Calculated properties

formula, symmetry, functional, direction-averaged hole mass [m_0]
Ag2ZnSnS4, I-42m, "r²SCAN+rVV10, averaged at 300 K", 0.86
ZnTiNb2O8, No. 15, "r²SCAN+rVV10, averaged at 300 K", 2.25